The (001) surface of yttrium scandium sulfide YScS3 (Pnma, orthorhombic) (terminated by 2 S, with S beneath) was studied in r²SCAN, where its surface energy γ equals 0.87 J/m^2.
A Se vacancy defect in MgPSeS2 (C2/m, monoclinic) was studied in r2SCAN+rVV10 with HSE06 band edges (remark: further charges may be stable), where its no. of unpaired electrons for defect charge +1 equals 1 and its no. of unpaired electrons for defect charge 0 equals 0.00.